First-principles data

DFT-r2SCAN predicts that Mg2BeSi3N6 (Cc) has a magnetization M of 0.00 μB/atom.
r2SCAN+U gives triclinic Fe2O3 (P-1) a magnetization M of 0.50 μB/atom. In the lab, Fe2O3 (γ (maghemite), cubic) shows a saturation moment per atom of 0.48 μB.
r2SCAN+rVV10 predicts that AuGaSiO5 (P21/c) has a magnetization M of 0.00 μB/atom.
r2SCAN+rVV10 predicts that monoclinic TiCu3P2 (P2_1/c) has a magnetization M of 0.00 μB/atom.